Computed values

Q: What does r²SCAN give for tetragonal (P42/nmc) ZrO2 with Gd on 12.5% of the cation sites and F on 6.25% of the anion sites (stress-free, one quasi-random Zr28Gd4O60F4 cell) (remark: not checked against measurements; the tetragonal cell is distorted, and is tetragonal only on average; 4f levels left out)?
A: The calculated band-gap energy (counting any defect levels) is 4.57 eV.

Q: What does LDA give for HfO2 with the monoclinic P21/c structure, Er acceptors on 18.8% of the cation sublattice, O-site vacancies (4.69%) providing charge compensation (no applied stress, one SQS realization with cell contents Hf26Er6O61) (remark: not checked against measurements; 4f levels left out)?
A: The calculated band-gap energy (counting any defect levels) is 3.71 eV.

Q: What does HSE06 on r2SCAN+rVV10 geometries give for zinc blende Al0.83Sc0.17N doped with 16.7% La on the cation sites (no applied stress, one SQS realization with cell contents Al32Sc8La8N48) (remark: this method missed its lab check)?
A: The calculated band-gap energy (counting any defect levels) is 3.23 eV.

Q: What does HSE06 on r2SCAN+rVV10 geometries give for rutile TiO2 ((111) film at 0% biaxial strain, space group P42/mnm) (remark: not checked against measurements)?
A: The calculated band-gap energy is 3.40 eV.

Task: estimate the HSE06 on r2SCAN+rVV10 geometries result for non-polar orthorhombic (Pbcn) HfO2 (clamped to the polar phase's (101) plane at +2% biaxial strain, in its own lowest orientation) (remark: not checked against measurements).
Answer: calculated band-gap energy 6.77 eV

Q: What does LDA give for rutile TiO2 codoped with 3 Ga_Ti and 3 Ta_Ti per 8 f.u. (one quasi-random cell, stress-free, space group Imm2) (remark: not checked against measurements)?
A: The calculated band-gap energy is 2.11 eV.

Task: estimate the r²SCAN result for tetragonal (P42/nmc) Hf0.5Zr0.5O2 co-doped with 12.5 at.% Ga and 12.5 at.% Ta (cation basis) (no applied stress, one SQS realization with cell contents Hf12Zr12Ga4Ta4O64) (remark: not checked against measurements; the tetragonal cell has distorted in this method).
Answer: calculated band-gap energy (counting any defect levels) 4.32 eV

Q: What does HSE06 on r2SCAN+rVV10 geometries give for wurtzite AlN with Lu on 25% of the cation sites (stress-free, one quasi-random Al36Lu12N48 cell, uniform polarization reversal through the layered hexagonal structure)?
A: The calculated band-gap energy (at the transition state) is 3.05 eV.

Task: estimate the r²SCAN result for tetragonal (P42/nmc) Hf0.5Zr0.5O2 with S on 3.12% of the anion sites (no applied stress, one SQS realization with cell contents Hf16Zr16O62S2) (remark: not checked against measurements; the tetragonal cell is distorted, and is tetragonal only on average).
Answer: calculated band-gap energy (counting any defect levels) 3.41 eV

Task: estimate the HSE06 on r2SCAN+rVV10 geometries result for Al/Mo co-substituted anatase TiO2 with 2 Al and 1 Mo on the Ti sublattice per 16 f.u. (lowest-energy configuration found, relaxed to zero stress, space group P-4m2) (remark: not checked against measurements).
Answer: calculated band-gap energy 3.61 eV

Task: estimate the r2SCAN+rVV10 result for rutile TiO2 with 1 Ti replaced by Zr in a supercell of 8 formula units ((110) layer lattice-matched to IrO2 by in-plane strain, P1 symmetry) (remark: not checked against measurements; for one orientation of the dopants).
Answer: calculated band-gap energy 2.45 eV

Q: What does LDA give for a bilayer of WSSe (S-W-Se from the bottom) in AbA BcB stacking (sites lettered from the bottom, anions in capitals) (remark: not checked against measurements)?
A: The calculated band-gap energy is 1.08 eV.